First-principles data

Compound & System & Theory & Remark & Result \\
\hline
In-vacancy defect near the interface between Al$_2$O$_3$ and In$_{0.5}$Ga$_{0.5}$As(110) & 7.0 Å into In$_{0.5}$Ga$_{0.5}$As from interface 2, lower (110) face of In$_{0.5}$Ga$_{0.5}$As against Al$_2$O$_3$, site bonded to 4 As & HISS & one site in one model; the same calculation in HSE06 missed its lab check & transition level above valence band of In0.5Ga0.5As (-2/-3) 0.75 eV \\
Ga on As's site near the interface of pseudomorphic In0.5Ga0.5As on InP(001) & 6.7 Å into the In0.5Ga0.5As from interface 1, at a site bonded to 2 Ga + 2 In & HISS & one site in one model; the same calculation in HSE06 missed its lab check & transition level above valence band of In0.5Ga0.5As (0/-1) 0.54 eV \\